cadmium(II) telluride (CdTe), vacancy on the Te sublattice (V_{Te}), charge 0, atom: Te with 4 Cd at 2.81 to 2.99 Å, 4.5 Å from the defect | PBEsol ΔSCF on r²SCAN geometries (remark: such values missed their lab check, which had only other elements) | Te 3d BE shift vs. pristine crystal: -0.20 eV
CuAu-I ordered InGaAs2 [P-4m2], Te on As's site next to a vacancy of As, In and Ga in alternate (001) planes (the real alloy is mostly random), charge +2, atom: Te with 2 Ga at 2.71 to 2.75 Å and 2 In at 2.83 to 2.93 Å, part of the defect | r²SCAN ΔSCF (remark: such values missed their lab check, which had only other elements; one k-point can split like atoms by about 0.3 eV) | Te 3d BE shift referenced to the tellurium-on-arsenic defect with charge +1: 0.01 eV | Te 3d initial-state CLS vs. Te_As (q = +1): 0.03 eV | core-hole screening contribution to the Te 3d binding-energy shift with respect to substitutional Te_As with charge +1: -0.02 eV